Calculated properties

| Crystal | Case | Functional | Remark | Result |
|---|---|---|---|---|
| reaction HCOOH* + F* → HCOO* + HF* on Ru(0001) precovered with 11.8 F per nm² | 1.02 nm² cell | RPBE//rev-vdW-DF2 | only an estimate, as no saddle converged; it binds differently on the clean surface | ΔEa,app (covered − clean), with gas-phase reference states 2.11 eV |
| regular Hf-O bond near the o-Hf0.5Zr0.5O2(100)/a-Al2O3 interface | 0.0 Å into the amorphous Al2O3 from interface 1, total charge 0, reaction: among the atoms of Hf-O + H2, a step that breaks Hf-O and H-H and forms Zr-H, Al-H and O-H | r2SCAN | one path at one site in one model; a more direct path may be much lower; more than one step, with one saddle converged; not checked against measurements | forward activation energy 1.98 eV; back-reaction barrier, Eb,rev 1.32 eV |